triclinic Fe3Ga2P4O16 (P-1), temperature: 300 by r2SCAN+U → four-phonon contribution to the total scattering rate of heat-carrying phonons at 300 K (BTE, r2SCAN+U) 17.0 %, Λ50 (r2SCAN+U phonon BTE, 300 K) 28.5 nm